Simulation summary

C11b Ti2Pd, under biaxial strain of -4.5% in the (100) plane, other dimensions fixed
functional: r²SCAN
lowest Γ-point phonon frequency excluding acoustic modes (imaginary reported as negative): 181.6 cm^-1

rhombohedral double perovskite Ba2BiTaO6, at a pressure of 10 GPa
functional: r²SCAN
lowest Γ-point phonon frequency excluding acoustic modes (imaginary reported as negative): 35.88 cm^-1
relative permittivity εr (electronic contribution, averaged over directions): 5.170
n_avg (long-wavelength limit, mean over directions): 2.274
optical anisotropy Δn (ne − no): -0.026

paraguanajuatite (Bi2Se3), uniaxially strained by -3% along [0001]
functional: PET-OMAD-S+D3(BJ) (machine-learned potential)
lowest Γ-point phonon frequency excluding acoustic modes (imaginary reported as negative): 44.42 cm^-1

Sc2InN3 (#139), at a pressure of 5 GPa
functional: r²SCAN
lowest Γ-point phonon frequency excluding acoustic modes (imaginary reported as negative): 142.7 cm^-1
Tr(κL)/3 at room temperature: 22.32 W/m·K
in-plane (⊥ c) lattice thermal conductivity at room temperature: 25.57 W/m·K
orientation-averaged phonon thermal conductivity at room temperature for isotopically pure material: 22.35 W/m·K

ordered Sc0.5In0.25Ga0.25N (#10)
functional: PBEsol
lowest Γ-point phonon frequency excluding acoustic modes (imaginary reported as negative): 91.35 cm^-1

InGa2N2As (#156), under biaxial strain of +3.6% in the (10-10) plane
functional: SevenNet-l3i5 (machine-learned potential)
lowest Γ-point phonon frequency excluding acoustic modes (imaginary reported as negative): 56.46 cm^-1

ordered BeCd0.25Zn0.75Te2 (#156)
functional: r²SCAN
lowest Γ-point phonon frequency excluding acoustic modes (imaginary reported as negative): 22.28 cm^-1
Tr(κL)/3 at room temperature: 9.701 W/m·K
in-plane (⊥ c) lattice thermal conductivity at room temperature: 11.56 W/m·K
c-axis component of the lattice thermal conductivity tensor at room temperature: 5.990 W/m·K
orientation-averaged phonon thermal conductivity at room temperature for isotopically pure material: 10.28 W/m·K

CoSi (Pnma), -0.5% uniaxial strain along [010]
functional: PBEsol
lowest Γ-point phonon frequency excluding acoustic modes (imaginary reported as negative): 142.7 cm^-1

FePd5 (#189)
functional: r²SCAN
lowest Γ-point phonon frequency excluding acoustic modes (imaginary reported as negative): 99.52 cm^-1

Sc4La3BiO12 (#1), under biaxial strain of +2% in the (001) plane
functional: r²SCAN
lowest Γ-point phonon frequency excluding acoustic modes (imaginary reported as negative): 42.70 cm^-1
relative permittivity εr (electronic contribution, averaged over directions): 4.802
n_avg (long-wavelength limit, mean over directions): 2.191

Mn (#166), under biaxial strain of +2% in the (0001) plane, other dimensions fixed
functional: MEAM (force field)
lowest Γ-point phonon frequency excluding acoustic modes (imaginary reported as negative): 76.09 cm^-1

InAl2BAs4 (#156)
functional: r²SCAN
lowest Γ-point phonon frequency excluding acoustic modes (imaginary reported as negative): 45.08 cm^-1